Simulation summary

r²SCAN+rVV10 gives gallium-doped Hf$_{0.5}$Zr$_{0.5}$O$_{2}$, antipolar orthorhombic phase (Pbca), 6.25% of cation sites doped, 1.56% of oxygen sites vacant as compensation (clamped to the polar phase's (111) plane at 0% biaxial strain, in its own lowest orientation, one quasi-random Hf15Zr15Ga2O63 cell) an ECN of O of 3.4 and an average bond length of O of 2.126 angstrom.
B2GP-PLYP-D3(BJ)//ωB97X-D3(BJ) gives gaseous TaOI (name: iodooxotantalum) (remark: not checked against measurements; a ground state's spin is unsure) an IE_v of 7.70 eV, an adiabatic ionisation potential (AIP) of 7.55 eV and an adiabatic electron affinity (AEA) of 1.88 eV.
LC-ωPBE-D3(BJ)/SMD//B3LYP-D4 with no outer waters and a literature proton hydration energy gives the aqueous half-reaction [Ce(C4H4O6)(H2O)6]²⁺ + e⁻ ⇌ [Ce(C4H4O6)(H2O)6]⁺ (ligand, in any protonation state: L-tartrate) (remark: the same calculation in ωB97M-V/SMD missed its lab check; the method's mean absolute error on like measurements is 0.44 V) an E° vs SHE of 2.32 V.
PBE0-D3(BJ) gives gaseous SnCl3(OPh) a dipole moment of 1.18 D, a HOMO level of -7.09 eV, a computed HOMO–LUMO gap of 4.18 eV, a ZPVE of 258.3 kJ/mol, a S°(298 K) of 485 J/(mol K) and a harmonic frequency of the mode with the highest IR intensity of 1259 cm^-1.
r²SCAN+rVV10 gives the band of the Si-N stretch of NH2 bonded to Si (mixed with the motion of the slab's own bonds; one mode per cell) at the reacting site before the step N-H* + SiMe3(NMe2) → N-SiMe3* + HNMe2 on Si(100)-(2×1) surface made up of H–Si–Si–NH$_{2}$ dimers with all NH$_{2}$ groups on one side of the row (1.2 nm² cell) a ⟨d⟩ of the stretching bonds of 1.743 angstrom, a Cartesian harmonic force constant k coupling the two atoms along their bond of 19.9 eV/Å² and a relative weight of the specified vibration in the band of 74 %.
r²SCAN+rVV10//rev-vdW-DF2 predicts that Al(Me-amd)I* + I* formation from Al(Me-amd)I2* on the Al/Ni-terminated (110) facet of NiAl (Me-amd: N,N'-dimethylacetamidinate) (remark: this method puts whole depositions too far uphill) has a reaction energy E$_{rxn}$, non-interacting separate adsorbates of -0.48 eV.
rev-vdW-DF2 predicts that the reaction AlH(Cp)* → Al(Cp)* + H* on Al-terminated γ-TiAl(110) (remark: this method puts whole depositions too far uphill) has a reaction energy E$_{rxn}$, non-interacting separate adsorbates of -0.45 eV.
transition-state theory on PBEsol gives a single Mo adatom on Ru(0001) with In in a quarter of its top layer (remark: not checked against measurements; the added element's arrangement is assumed; the prefactor is assumed, and may be tenfold off) a rate constant k$_{ex}$(25 °C) per path for exchange with a surface atom of 6.5e-28 s⁻¹, a rate constant k$_{ex}$(100 °C) per path for exchange with a surface atom of 6.3e-20 s⁻¹, a rate constant k$_{ex}$(250 °C) per path for exchange with a surface atom of 8.1e-11 s⁻¹ and a rate constant k$_{ex}$(400 °C) per path for exchange with a surface atom of 9e-06 s⁻¹.